Calculated properties

La2Au4Zn5 (Fmmm, No. 69) | r2SCAN meta-GGA | theoretical E_gap: 0.00 eV
CsScSe4 (P4/nbm, No. 125) | HSE06 hybrid DFT | theoretical E_gap: 0.93 eV
C8H6MoO3 (P21/c) | HSE06 hybrid DFT | theoretical E_gap: 4.47 eV
In4CrCl7 (C2/m, No. 12) | HSE06 hybrid DFT | theoretical E_gap: 0.00 eV